Calculated properties

With r²SCAN, we obtain for Ge1 Pr1 Ti1 (space group #129) a plasma frequency of 1.62 eV, a Fermi-surface rms average of vF of 2.17 ×10⁵ m/s, a ρλ of 44.4 ×10⁻¹⁶ Ω m², a lowest plasma frequency ωp of 1.59 eV, an ωp,max of 1.67 eV and a ρ0λ along the best axis of 39.5 ×10⁻¹⁶ Ω m².
With r²SCAN, we obtain for Eu(TeO3)Br (space group Pnma) a μ_0M_s of 0.55 T.
With r²SCAN, we obtain for Co1 Fe3 (space group #10) a Fe-3d N(EF) per eV per Fe atom of 0.28 and a Co-3d N(EF) per eV per Co atom of 0.16.
With r2SCAN+U+rVV10 shifted to the HSE06 gap, we obtain for TmCrCl6 (space group C2) a long-wavelength limit of the optical refractive index n∞ of 1.84, an optical dielectric constant of 3.40, a real part of the complex refractive index at 589 nm of 1.88, an optical anisotropy Δn in the long-wavelength limit of 0.040, a 589 nm birefringence of 0.044 and an Abbe number of 28.
Calculations on Ba5HfN4F2 (space group Amm2) with r2SCAN shifted to the HSE06 gap yield a calculated excess of the optical onset over the energy gap of 0.37 eV, a direct absorption edge (α = 10 μm⁻¹) of 3.02 eV, a direct absorption coefficient at 589 nm of 0.93 per μm and a limiting efficiency of a 0.5-micrometre-thick solar cell based on the direct absorption spectrum of 16.7 %.
Calculations on Y8Cu (space group P-62m) with r²SCAN (remark: metallic, and in good metals electrons carry most of the heat) yield a bulk/shear modulus ratio of 1.54, a speed of longitudinal sound waves of 4.18 km s⁻¹, a shear-wave speed cs of 2.47 km s⁻¹, a Debye velocity of 2.73 km s⁻¹, a Debye temperature (ΘD) of 260 K and a κ_min of 0.52 W/m·K.
Calculations on Al1 Fe1 Ir1 O6 (space group #163) with r2SCAN+U yield an occupation n_2p per O atom of 5.0 and an O 2p-band center vs. EF (occupied states) of -3.62 eV.
With r²SCAN, we obtain for Fe2Co (space group C2/m) a (ρλ)_max (worst transport axis) of 10.7 ×10⁻¹⁶ Ω m² and a transport spin polarisation of 70 %.
With r2SCAN+rVV10, we obtain for C10H12BrNO4 (space group #2) a me* (16° from [111]) of 5.2 mₑ and an effective electron mass m*e (∥ [1−1−1]) of 16 mₑ.
With r²SCAN, we obtain for Ni1 O1 Ti3 (space group #63) a plasma frequency of 3.07 eV, a Fermi-surface rms average of vF of 2.51 ×10⁵ m/s, a ρλ of 14.1 ×10⁻¹⁶ Ω m², a lowest plasma frequency ωp of 2.75 eV, an ωp,max of 3.61 eV and a ρ0λ along the best axis of 10.9 ×10⁻¹⁶ Ω m².
With r2SCAN+rVV10, we obtain for In1 S3 Y1 (space group #11) a calculated V(∂Eg^dir/∂V) of 0.13 eV and a bulk modulus of 38.3 GPa.
With r²SCAN, we obtain for Sr5Al5Sb (space group P-6m2) an avg. Bader vol. (Sr) of 22.3 Å^3, an avg. Bader vol. (Al) of 28.8 Å^3 and an avg. Bader vol. (Sb) of 61.5 Å^3.
Calculations on Nb2 O7 U1 (space group #63) with r2SCAN+U yield a real part of the dielectric function at 633 nm of 6.0 and an imaginary part of the relative permittivity at 633 nm of 0.76.
Calculations on Ga1 Nd3 Ni1 S7 (space group #173) with r²SCAN yield a highest spin magnetic moment μ_spin in any atom-centred sphere with 4f moments left out of 1.39 μB, an average spin splitting in the highest 1 eV of occupied states of 0.020 eV, a splitting between spin-up and spin-down bands averaged over the bottom 1 eV of empty states of 0.009 eV and an energy of the most stable non-altermagnetic spin configuration with respect to the most stable altermagnetic one of -0.1 meV per magnetic atom.
With HSE06, we obtain for Ag3 As1 F8 (space group #21) a calculated band-gap energy of 3.11 eV.
With r2SCAN+U, we obtain for MgMn2(PO4)2 (space group C2/c) a ΔEf of -2.57 eV/atom.